1. Ta3Al4 (space group I4/mmm, tetragonal): GGA-PBEsol density of states within about 0.2 eV of the Fermi level 0.727 states/eV per atom
2. PdAuAg2Sn6 (space group P2): r²SCAN density of states within about 0.2 eV of the Fermi level 0.377 states/eV per atom
3. WTiS2Se2 (space group P-6m2, hexagonal), +2.4% biaxial strain in the (0001) plane, other dimensions held: optB88-vdW (remark: doubtful: the average over energy may be far from the value at the Fermi level itself, and can even change the other way) density of states within about 0.2 eV of the Fermi level 0.499 states/eV per atom
4. MgErNi4 (space group F-43m, cubic): GGA-PBEsol density of states within about 0.2 eV of the Fermi level 1.701 states/eV per atom, spin polarisation near the Fermi level -54.73 %, largest spin moment on one atom 2.620 μB